Computed values

A Pd-for-Au substitution in Ba2MgAu6Si (R-3m, no. 166) (site fraction 1/18) was studied in hybrid DFT (HSE06), where its N(E) within ~0.4 eV of EF equals 0.367 states/eV per atom.

Ta4Al2CN (P-3m1, no. 164) was studied in hybrid DFT (HSE06), where its N(E) within ~0.4 eV of EF equals 0.238 states/eV per atom.